Calculations on CH3CH(CH2)CH3/θ-CuAl2(001), Al-terminated surface (1.46 nm² cell) with RPBE//rev-vdW-DF2 (remark: not checked against measurements; lies above a mixture of thinner and denser layers in rev-vdW-DF2) yield a mean reaction energy per adsorbate for forming the adlayer from CH4(g) and H2(g), at 2.1 nm⁻² of 3.05 eV.
With RPBE//rev-vdW-DF2, we obtain for OH-covered Ni/Si-terminated NiSi(010) (b < a < c setting) (1.16 nm² cell) (remark: not checked against measurements; the surface itself rearranges; may be far too high, as forms that rebuild the surface were set aside) a mean reaction energy per adsorbate for forming the adlayer from H2O(g) and H2(g), at 13.9 nm⁻² of -0.37 eV.
With RPBE//rev-vdW-DF2, we obtain for an adlayer of Cp on Pt(111) (1.69 nm² cell) (remark: not checked against measurements) a mean reaction energy per adsorbate for forming the adlayer from CH4(g) and H2(g), at 0.6 nm⁻² of 5.86 eV, a mean reaction energy per adsorbate for forming the adlayer from CH4(g) and H2(g), at 1.2 nm⁻² of 5.97 eV, a mean reaction energy per adsorbate for forming the adlayer from CH4(g) and H2(g), at 1.8 nm⁻² of 6.13 eV, a mean reaction energy per adsorbate for forming the adlayer from CH4(g) and H2(g), at 2.4 nm⁻² of 6.27 eV, a mean reaction energy per adsorbate for forming the adlayer from CH4(g) and H2(g), at 3.0 nm⁻² of 6.72 eV and a mean reaction energy per adsorbate for forming the adlayer from CH4(g) and H2(g), at 4.1 nm⁻² of 7.28 eV.
With optB88-vdW//rev-vdW-DF2, we obtain for (CH3)3CN-covered Mo(110) (1.75 nm² cell) (remark: not checked against measurements; the surface itself rearranges; a forced packing, past saturation) a mean energy of formation per adspecies at a surface density of 4.6 nm⁻², relative to CH4(g), NH3(g) and H2(g) of 1.78 eV and a mean energy of formation per adspecies at a surface density of 5.1 nm⁻², relative to CH4(g), NH3(g) and H2(g) of 2.35 eV.